Calculated properties

bare NiAl(110) surface, C atom (bonded to 2 C and O) of intact adsorbed phenol, adsorbed at a surface density of 1.08 × 10¹⁴ per cm²
functional: r2SCAN on r2SCAN+rVV10 geometries
Bader charge of C (ground state): 0.30 e
Bader charge of C (with the core hole, counting its charge): -0.72 e
adsorbate's gain of Bader electrons with the core hole (which overstates the charge transfer): 0.60

Ga dangling bond (backed by two As and one O) with Si in place of the Ga near the interface of Al2O3 on Ga-terminated GaAs(001), in GaAs, 0.5 Å from the lower cation-terminated GaAs(001)/Al2O3 interface (no. 2)
functional: r²SCAN
remark: one site in one model; one charge is only metastable; includes a wider rearrangement of the stack; the same calculation in HSE06 missed its lab check
transition level above valence band of GaAs (0/-1): 2.04 eV
transition level above valence band of GaAs (-1/-2): 1.10 eV

Sr in place of Hf at the head-to-tail 90° domain wall on (011) in polar orthorhombic (Pca21) HfO2, a twin that exchanges b and c, by the operation (a,c,b), charge -2, defect at (0, 0, 0) of the non-polar parent's cell, one defect per 74 Å² of wall
functional: r2SCAN+rVV10
remark: not checked against measurements; the periodic cell distorts the wall's potential step; uncorrected for its images' field, which can attract the wall
size of its energy difference between the two domains: 0.000 eV

Sb-substituted In2O3 (Ia-3, 1.56% of In atoms replaced, dopant density 4.8×10²⁰ cm⁻³), neutral impurity under periodic boundary conditions, site surrounded by 6 O, cell held at the undoped r2SCAN lattice, without spin-orbit coupling
functional: TASK on r2SCAN geometries
remark: not checked against measurements
Fermi level above the conduction band edge (undoped host with as many electrons in rigid bands): 1.110 eV
density of states at the Fermi level (undoped host with as many electrons in rigid bands): 1.6e+21 per eV per cm³

bare MgO(100) surface, band of the antisymmetric deformation of CH3 bonded to Si (mixed with the antisymmetric deformation of CH3 bonded to N; 3 modes per cell) at the reacting site after the step SiMe3(NMe2) → SiMe3* + NMe2*, lateral cell size 1.4 nm²
functional: r2SCAN+rVV10
remark: the product may have lower forms
share of the named motion in the band: 72 %

hydroxylated hexagonal La2O3(0001), with 10.0 OH per nm², O atom (bonded to H and C, and to La of the surface; donating an H bond to O) of intact adsorbed hexafluoroacetylacetone (enol), coverage 0.83 per nm²
functional: r2SCAN ΔSCF on r2SCAN+rVV10 geometries
remark: its lab check passed, but had no case like this; one of several forms of this termination; the surface is metastable, as it has a lower form; the substrate's O line converged slowly; a bond of the surface opens; a little less sure, as it converged slowly
core-level O 1s binding-energy shift (relative to the substrate's own line): 4.14 eV
final-state (screening) part of the O 1s shift (relative to the substrate's own line): 1.75 eV

hydrogen-covered AlN(0001), reaction N2H4(g) + H* → N2H3* + H2(g) (exchange with a surface group; the molecule's H atom bonds to the surface group's H atom, and the rest of the molecule stays on the surface) at a surface Al atom, top layer 75% H-covered, surface cell of 1.00 nm²
functional: transition-state theory on r2SCAN+rVV10
remark: not checked against measurements
log10 of the rate constant of crossing the barrier in s⁻¹ (from the adsorbed state, 1100 °C): 11.5
log10 of the rate constant of crossing the barrier in s⁻¹ (from the adsorbed state, 1350 °C): 11.7
log10 of the rate constant of crossing the barrier in s⁻¹ (from the adsorbed state, 1600 °C): 12.0

diffusion of the interstitial H along the (112)[1-10] symmetric tilt grain boundary in θ-CuAl2
functional: PBEsol
remark: not checked against measurements
migration barrier (along [1-10]): 0.59 eV
migration barrier (along [11-1]): 0.52 eV
migration barrier in the easiest direction minus the bulk's: 0.52 eV
migration barrier in the easiest direction minus the bulk's, plus the segregation energy: 0.43 eV

In2O3 (amorphous), O atom (bonded to 3 In at 2.09 to 2.18 Å), defect-free, melt-quenched sample 5
functional: r²SCAN
remark: such values missed their lab check; a learned potential made the glass
quadrupole coupling C_Q of ¹⁷O: 3.79 MHz
field-gradient asymmetry η: 0.26

Al2SiO5/GaN(0001) interface with a nearby oxygen vacancy, 1.1 Å into amorphous Al2SiO5 from interface 2 (N face, (000-1), of GaN)
functional: r²SCAN
remark: one site in one model; one charge is only metastable; a lower structure may be missing; the same calculation in HSE06 missed its lab check
transition level above valence band of GaN (+2/+1): 2.43 eV

the reaction Ni(tmeda)Cl2(g) + H2O(g) → Ni(s) + tmeda(g) + 1/2 O2(g) + 2 HCl(g), tmeda: tetramethylethylenediamine
functional: RPBE//rev-vdW-DF2
remark: this method missed its lab check, putting depositions too far uphill
electronic reaction energy: 2.68 eV
reaction free energy with each gas at 1 bar (200 °C): 1.25 eV
reaction free energy with each gas at 1 bar (300 °C): 1.01 eV
reaction free energy with each gas at 1 bar (400 °C): 0.78 eV

Mo3Si [Pm-3n], interstitial Cr
functional: r²SCAN
remark: not checked against measurements
solution energy (against bulk Cr): 6.21 eV

amorphous In-Ga-Zn oxide (In:Ga:Zn = 3:1:1), Zn atom (bonded to 4 O at 1.91 to 2.07 Å), defect-free, quenched sample 8
functional: r²SCAN
remark: such values missed their lab check; a learned potential made the glass
quadrupole coupling C_Q of ⁶⁷Zn: -23.9 MHz
field-gradient asymmetry η: 0.27

NiSi2, open [11-2] step on the (111) surface, fluorite, unreconstructed, (597) vicinal (terraces 13.3 Å wide, each ending in a complete Si-Ni-Si layer), one-layer step, PBEsol second most stable edge termination at midway μ, least coordinated atom a 5-coordinated Si, with 1 Si atom per period over the bulk-plus-terrace count, mean for Si atoms having 8 neighbours within 2.80 Å
functional: PBEsol
outward displacement from the bulk site (normal to the vicinal surface): 0.14 Å
mean change in its bond lengths from the bulk: 0.5 %

a-InGaO (In:Ga = 1:5), In atom (bonded to 6 O; 3.69 Å from the defect) at interstitial H (charge -1; as H on metal; nearest metals Ga at 1.5 Å, In at 2.2 Å, Ga at 2.7 Å, Ga at 3.1 Å and Ga at 3.2 Å)
functional: HSE06 on r2SCAN geometries
remark: such values missed their lab check, which had only other elements; a learned potential made the glass; usually not the lowest form at this charge
quadrupole coupling C_Q of ¹¹⁵In: 246 MHz

InP (F-43m) with 6.25% of the In atoms replaced by Ca (1.2×10²¹ cm⁻³), periodic impurity array (q = 0), undoped r2SCAN+rVV10 latt. params., w/o SOC
functional: TASK on r2SCAN geometries
remark: not checked against measurements
number of free holes per dopant: 1